Formula  Case  Theory  Remark  Result
As dangling bond backed by one each of Al, Ga and In, with an S atom added, near the interface of Al2O3 on As-terminated In0.5Ga0.5As(001)  within In0.5Ga0.5As at 0.8 Å from interface 2, formed by Al2O3 and the lower In0.5Ga0.5As(001) surface terminated by arsenic  HSE06  one site in one model; the defect moves or rebonds away from this site; the site was built around H, so may be tight; a lower structure may be missing; the passivant also bonds to other atoms; a nearby site is lower; a lower state of another sort isn't counted; not checked against measurements  S removal energy referenced to the free atom at EF = (Ec + Ev)/2 of In0.5Ga0.5As (positive if bound) 3.23 eV
near-interfacial V_O defect with one S atom added, a-HfO2 on a-SiO2  depth in a-HfO2 = 0.3 Å, relative to interface 1  HISS  one site in one model; a lower structure may be missing; the passivant doesn't stay bonded at the defect; includes a wider rearrangement of the stack; an unsure charge correction; not checked against measurements  energy released on binding a free S atom, with the Fermi level at the valence-band maximum of amorphous HfO2 9.98 eV